Simulation summary

the reaction Cu(P(CH3)3)(Cp)* → Cu(P(CH3)3)* + (Cp)* on Al-terminated θ-CuAl2(001) precovered with 16.4 H per nm², 1.83 nm² cell | rev-vdW-DF2 (remark: the saddle has no imaginary mode on a rigid slab; the surface itself rearranges; may include a further rebuilding of the surface) | Cu-C distance in the transition state (breaking bond): 2.87 Å | net Bader charge on the adsorbate in the transition state: 0.43 e | zero-point correction to the forward barrier: -0.08 eV